At the r2SCAN level, an O atom (bonded to 1 In and 2 Ga; 3.12 Å from the defect) at interstitial H (charge -1; as H on metal; nearest metals In at 1.9 Å, In at 2.0 Å, Zn at 2.8 Å, In at 2.9 Å and Ga at 3.2 Å) in amorphous In-Ga-Zn oxide (In:Ga:Zn = 1:4:1) (remark: such values missed their lab check; a learned potential made the glass; usually not the lowest form at this charge) shows a quadrupole coupling C_Q of ¹⁷O of 4.42 MHz and a field-gradient asymmetry η of 0.86.
At the B2GP-PLYP-D3(BJ)//ωB97X-D3(BJ) level, the gas-phase dissociative ionization e⁻ + GeClI → GeCl + I⁺ + 2 e⁻ (remark: not checked against measurements) shows a thermochemical threshold energy at 0 K of 13.06 eV.
At the PBEsol level, aluminum antimonide (AlSb) shows a distance from Sb to Al (the 4 nearest Al) of 2.67 Å and a stretching force constant between Sb and Al (the 4 nearest Al) of 5.0 eV/Å².
According to r²SCAN+rVV10, the short-circuited NbN(111)/wz-Zn0.67Mg0.33O(0001)/NbN(111) heterostructure with each electrode terminated by its N plane (8 cation planes thick, ordered alloy with zigzag chains of the rarer cation, rock-salt NbN strained to fit the film, abrupt single-domain model, at the interface that the polarization points away from) (remark: not checked against measurements; an electrode reconstructed) has a distance from the film's outermost cations to the electrode's first plane of 2.89 Å, a buckling of the electrode's first plane of 0.13 Å, a Bader charge of the nearer half of the electrode of 2.47 e/nm², a mean Bader charge of the film's outermost O of -1.36 e and a greatest height of the film's O beyond its outermost cations of 0.58 Å.
According to rev-vdW-DF2, RhO(EtCp) adsorbed on Rh(111) (remark: this method missed its lab check) has a formation energy (against Rh(s), CH4(g), H2O(g) and H2(g)) of 6.43 eV.
According to LAK with a full core hole on r²SCAN geometries, an O atom (neighbours In at 2.01 Å (which has 5 O), Ga at 2.04 Å (5 O), In at 2.12 Å (6 O), In at 2.20 Å (5 O)) in amorphous In-Ga-Zn-O (In:Ga:Zn = 10:1:1) (defect-free, quenched sample 3, 1 eV broadening, energy scale calibrated to ZnO's measured peak) (remark: not checked against measurements; a learned potential made the glass) has a peak cross-section of the O K-edge absorption (1st of 2 peaks) of 0.79 Mb and a peak cross-section of the O K-edge absorption (2nd of 2 peaks) of 0.89 Mb.
According to HSE06, Pt at an interstitial site (Pt_i) in α-quartz silica in P3_221, #154 (charge -1, spin 1/2, about C1 symmetry, nucleus: O with 2 Si at 1.61 to 1.64 Å, 3.12 Å from the atom with the most spin) (remark: this charge is never the stable one) has a principal ¹⁷O hyperfine value (smallest in size) of -34.6 MHz, a principal ¹⁷O hyperfine value (middle in size) of -34.7 MHz, a principal ¹⁷O hyperfine value (largest in size) of -42.8 MHz and a core-polarization part of the isotropic ¹⁷O hyperfine coupling of 1.38 MHz.
According to rev-vdW-DF2, the reaction Al(acac)(CH3)2* → Al(CH3)2* + acac* on Ru(0001) (acac: acetylacetonate) (remark: this method puts whole depositions too far uphill; a pose with a barely broken bond is lower) has a reaction energy (each species adsorbed separately) of 0.67 eV.
At the CCSD(T)//ωB97X-D3(BJ) level, the gas-phase dissociative electron attachment e⁻ + Al(tBu)Cl2 → AlCl2 + tBu⁻ (remark: not checked against measurements) shows a thermochemical threshold energy at 0 K of 3.09 eV.
According to HSE06 ΔSCF on r²SCAN+rVV10 geometries, a surface Zr atom (bonded to 6 O, and to O of the adsorbate; 1.7 Å below the adsorbate-free surface's top heavy atom; one of 2 alike) beside the adsorbed product of the step OH* + CF3COOH → O2CCF3* + H2O on hydroxylated monoclinic ZrO2(-111), with 4.5 bridging OH per nm² (coverage 0.75 per nm²) (remark: its lab check passed, but had no case like this; the product may have lower forms; less sure for a transition metal in a compound) has a core-level Zr 3d5/2 binding-energy shift (relative to the substrate's own line) of 0.15 eV.
According to PBEsol, Co/1T-HfS2 monolayer (single adatom) (unreacted with the surface) (remark: the same calculation in r2SCAN+rVV10 missed its lab check) has a binding energy against the free atom (positive if bound) of 4.85 eV.
According to CCSD(T)//ωB97X-D3(BJ), dissociative electron attachment to gas-phase GaCl2(OH) yielding Cl⁻ and GaCl(OH) (remark: not checked against measurements) has a thermochemical threshold energy at 0 K of 0.71 eV.